First-principles data

Formula	Method	Remark	0 K thermochemical threshold energy [eV]
dissociative electron ionisation of an isolated FeCl2(CO)2 molecule into FeCl(CO)2⁺, atomic chlorine and 2 outgoing electrons	CCSD(T)//ωB97X-D3(BJ)	not checked against measurements	11.20